Computed values

[DD-PBE0 on r2SCAN+rVV10 geometries] 12-formula-unit anatase TiO2 cell containing 2 Nd_Ti and 1 oxygen vacancy (V_O), most stable of the configurations tested, unstressed, P1 space group (remark: not checked against measurements; the anatase cell is partly reconstructed; 4f levels left out): calculated energy band gap = 4.62 eV
[r2SCAN+rVV10] polar α-In2Se3-type monolayer Ga2Se3 covered with a monolayer of SnSe2, 1×1/1×1 stacking, polar layer strained to match, polarization pointing toward SnSe2 on its tetrahedral side (remark: not checked against measurements; rough, as the gap is nearly or fully closed): valence band maximum at 0.33 of the way from Γ to M relative to the upper vacuum level = -5.286 eV, fraction of the VBM state localized on layer 1 from the bottom = 100 %, fraction of the VBM state localized on layer 2 from the bottom = 0.00 %, E_CBM(M) − E_vac (top side) = -5.226 eV, layer-projected weight of the conduction band minimum (CBM) on layer 1 from the bottom = 4 %, layer-projected weight of the conduction band minimum (CBM) on layer 2 from the bottom = 96 %
[r2SCAN meta-GGA] amorphous InGaZnO4, O atom (bonded to 3 Ga; 3.82 Å from the defect) at an O vacancy holding two H (charge +2; as one H on metal and a hydroxyl; the missing O was bonded to 2 In and 1 Zn; nearest metals In at 2.0 Å, In at 2.3 Å, Zn at 2.7 Å, Ga at 3.4 Å and Ga at 3.6 Å) (remark: such values missed their lab check; a learned potential made the glass; the structure isn't a minimum in HSE06): ¹⁷O NMR quadrupolar coupling parameter C_Q = 4.98 MHz, EFG tensor asymmetry = 0.28
[r2SCAN-D4//ωB97X-D3(BJ)] reactant-side complex (gas-phase protolysis, MoO2Cl2 + H2O2 → MoO2(OOH)Cl + HCl), S = 0 (remark: not checked against measurements): enthalpy change from the free reactants at 298 K = -37.5 kJ/mol
[ωB97X-D3(BJ)] gaseous In(OH)3⁺, doublet, cation of: trihydroxoindium: stockholder (Hirshfeld) charge on In = 1.02 e, min. Hirshfeld charge, single OH ligand = -0.14 e, max. Hirshfeld charge per OH ligand = 0.27 e, Hirshfeld spin population ρ_spin(In) = 0.01, lowest Hirshfeld spin population among the hydroxide ligands = 0.00, maximum Hirshfeld spin population on a single hydroxo ligand = 0.98
[r2SCAN+rVV10//rev-vdW-DF2] the reaction C2H2* → 2 CH* on Rh(111) precovered with 4.0 C per nm², 1.01 nm² cell (remark: the same calculation in rev-vdW-DF2 missed its lab check on clean surfaces' barriers; the barrier may be far too high, as the top wasn't joined to the reactant; any barrier to entering the layer is left out; no saddle, as the path falls straight to the products; the slab's lower magnetic state isn't used): maximum energy along the proposed reaction path, relative to the gas-phase reactant = -2.06 eV
[optB88-vdW//rev-vdW-DF2] Al3Sc(111) (Al/Sc termination) with an N,N'-dimethylacetamidinate adlayer, 2.03 nm² cell, Me-amd: N,N'-dimethylacetamidinate (remark: not checked against measurements): average formation energy per adsorbate at a coverage of 0.5 nm⁻², relative to gas-phase CH4, NH3 and H2 = 2.53 eV, average formation energy per adsorbate at a coverage of 1.0 nm⁻², relative to gas-phase CH4, NH3 and H2 = 2.52 eV, average formation energy per adsorbate at a coverage of 1.5 nm⁻², relative to gas-phase CH4, NH3 and H2 = 2.49 eV, average formation energy per adsorbate at a coverage of 2.0 nm⁻², relative to gas-phase CH4, NH3 and H2 = 2.52 eV, average formation energy per adsorbate at a coverage of 2.5 nm⁻², relative to gas-phase CH4, NH3 and H2 = 2.64 eV, average formation energy per adsorbate at a coverage of 3.0 nm⁻², relative to gas-phase CH4, NH3 and H2 = 2.70 eV
[binary-encounter-Bethe (BEB) theory on Hartree-Fock orbitals with an ωB97M-V threshold] gaseous (SiMeCl2)2, name: 1,1,2,2-tetrachloro-1,2-dimethyldisilane (remark: not checked against measurements): σ_ion (total, electron impact, 10 eV) = 0.0306 Å², σ_ion (total, electron impact, 12 eV) = 0.363 Å², σ_ion (total, electron impact, 15 eV) = 2.16 Å², σ_ion (total, electron impact, 20 eV) = 7.67 Å², σ_ion (total, electron impact, 30 eV) = 15.4 Å², σ_ion (total, electron impact, 50 eV) = 21.7 Å²
[GGA-PBEsol] H at the coincidence interface of Ir(111) with N-terminated TiN(111), one solute atom per 1.02 nm², matched at 16:13 surface cells, rotated by 13.9°, TiN strained by 0.8% and 0.8% (remark: the same calculation in r2SCAN missed its lab check; an idealized interface, with no sites tried inside the TiN): Rice-Wang embrittlement energy per solute atom, signed negative for embrittlers and positive for cohesion enhancers, solute ending up on the Ir fracture surface = -0.64 eV
[r2SCAN+rVV10] W(110) with 0.9×10¹⁴ Cl/cm² on its terrace, etch step *WCl4 + *Cl → WCl5(g) (the W is an adatom, and takes Cl from the terrace), 1.13 nm² supercell (remark: not checked against measurements; its electronic state is in doubt): reaction energy to the adsorbed product in its most stable configuration found = 0.88 eV
[harmonic transition-state theory on r2SCAN+rVV10//rev-vdW-DF2] reaction Ru(cymene)(chd)* → Ru(cyclo[CH2CHCHCHCHCH])(cymene)* + H* on Ru(0001) precovered with 5.0 H per nm², 1.59 nm² cell, chd: 1,3-cyclohexadiene, cymene: p-cymene (remark: the same calculation in rev-vdW-DF2 missed its lab check on clean surfaces' barriers; the search may have missed a lower arrangement of the layer; any barrier to entering the layer is left out; may be too fast, as any rise to the separated fragments isn't counted): log10 of the reactive sticking probability at 300 °C, assuming no blocking by the layer = 0.0
[r2SCAN with HSE06 band edges] LiNbO3-type lithium metatantalate, substitutional Si impurity at the O site (SiO) (remark: an unsure finite-size correction; the host's gap is unsure): (4+/6+) defect level above the top of the valence band = 3.91 eV, (4+/6+) defect level below the bottom of the conduction band = 1.53 eV
[RPBE//rev-vdW-DF2] reaction CN* → C* + N* on Ni/Si-terminated NiSi(010) (axes b < a < c) (remark: not checked against measurements): ΔE_rxn (species adsorbed separately) = -0.29 eV
[HSE06 ΔSCF on r2SCAN geometries] amorphous In-Ga-Zn oxide (In:Ga:Zn = 1:3:2), In atom (with a share of the trapped electrons; neighbours O at 2.12, 2.18, 2.38 and 2.42 Å; nearest metal Ga at 2.64 Å; 2.2 Å from the defect) at an O vacancy holding one H (charge -1; as H on metal; the missing O was bonded to 1 In and 3 Ga; nearest metals Ga at 1.8 Å, Ga at 2.2 Å, In at 2.2 Å, Ga at 2.4 Å and Ga at 3.0 Å) (remark: not checked against measurements; a learned potential made the glass; metals trap two of the electrons, and in HSE06 such forms are almost never as stable as charge +1; includes a lasting rearrangement of the glass; without the cell's charged background, about 0.2 eV higher per unit of positive charge): ΔBE(In 3d) relative to the In mean in the defect-free film = -0.38 eV
[HISS] missing O atom near the interface of amorphous Al2O3 with amorphous InGa3Zn2O8, 1.3 Å into the amorphous Al2O3 from interface 2, total charge +1, reaction: H in the O vacancy → the vacancy + H on a nearby anion (remark: one path at one site in one model; not checked against measurements): E_a (forward) = 2.07 eV, energy of the transition state relative to the final state = 0.96 eV, energy of reaction (final minus initial state) = 1.12 eV
[a collision-limit estimate on ωB97M(2)//PBE0-D3(BJ)] gas-phase reaction TiCl3(dmp) → TiCl3 + dmp, dmp: 3-dimethylaminopropyl (remark: not checked against measurements): log10 of the upper-bound first-order rate constant (s⁻¹) in the high-pressure limit at 200 °C = -10.2, log10 of the upper-bound first-order rate constant (s⁻¹) in the high-pressure limit at 300 °C = -4.8, log10 of the upper-bound first-order rate constant (s⁻¹) in the high-pressure limit at 400 °C = -1.0
[RPBE] Si substituting for Ru at the coincidence interface of RuAl(110) with N-terminated TiN(111), one solute atom per 1.64 nm², matched at 13:21 surface cells, rotated by 11.3°, TiN strained by 1.7% and -1.2% (remark: the same calculation in r2SCAN missed its lab check; an idealized interface, with no sites tried inside the TiN): change in ideal work of separation per segregant atom, Rice-Wang thermodynamic model, segregant on the TiN fracture surface (negative if embrittling) = -0.32 eV
[r2SCAN+rVV10//rev-vdW-DF2] the reaction IrCp(CO)2* → Ir(CO)2* + (Cp)* on Ir(211) (remark: the same calculation in rev-vdW-DF2 missed its lab check; the barrier may be too low, as DFT didn't follow the whole path; it probably has a faster way to split; an earlier saddle may be higher; the top lies below the separated reactants or products): saddle-point energy with respect to the gaseous reactant = -5.56 eV
[r2SCAN + Landauer transport] Mo2N (fcc metal with ordered N in half of its octahedral holes)(001) / fcc Cu(111) junction, layers listed bottom to top, 3:10 commensurate supercell, up to 1.5% strain, close-packed directions misaligned by 14° between successive crystals (remark: this method missed its lab check on sharp joins of pure metals; an idealized interface; may not be converged): area-normalized resistance = 2.58 fΩ m², mean electron reflectivity (incidence from the lower Mo2N) = 66.4 %, R̄ (incident from top Cu) = 75.5 %, area-normalized Landauer conductance = 0.2750 ×10¹⁵ S/m²
[harmonic free energies on optB88-vdW//rev-vdW-DF2] N/HfSi(210) (atomic adlayer, Si-terminated substrate, b < c < a), supercell area of 1.07 nm² (remark: not checked against measurements; rough, and ignores reactions; a lower bound, as no denser layer was counted): equilibrium adlayer density at 200 °C in 10 Pa N2 = 15.9 per nm², equilibrium adlayer density at 300 °C in 10 Pa N2 = 15.9 per nm², equilibrium adlayer density at 400 °C in 10 Pa N2 = 15.9 per nm²
[HSE06 ΔSCF on r2SCAN+rVV10 geometries] p(2×2) asymmetric-dimer reconstruction of clean Si(100), C atom (bonded to 2 H and 2 C; 2.9 Å above the adsorbate-free surface's top heavy atom) of intact adsorbed BuSH, adsorbate coverage of 0.85 per nm² (remark: its lab check passed, but had no case like this): C 1s core-level binding energy (CLBE, from the surface's pre-adsorption vacuum level, aligned to one measured peak) = 290.17 eV
[rev-vdW-DF2] step in which adsorbed CH3C(O)CC(CH)O and adsorbed O react to give adsorbed CH2C(O)CC(CH)O and adsorbed OH on Mo(110) (remark: not checked against measurements): ΔE_rxn (species adsorbed separately) = 1.13 eV
[HSE06 hybrid DFT] an O vacancy with added Cl near the interface of amorphous HfO2 on amorphous InGa3Zn2O8, 0.2 Å into the amorphous HfO2 from interface 1 (remark: one site in one model): net spin moment of the cell at charge +1 = 0.00 Bohr magnetons, nearest-neighbor distance of the Cl atom, to Hf, charge state +1 = 2.652 angstrom, IAO atomic charge of Cl for the defect in charge state +1 = -0.27 e
[r2SCAN+rVV10] tetragonal (P42/nmc) HfO2 with Ce on 12.5% of the cation sites, with the dopants clustered on neighbouring sites, stress-free, Hf28Ce4O64 cell (remark: the tetragonal cell is distorted, and is tetragonal only on average): unit-cell volume per cation site = 34.09 Å^3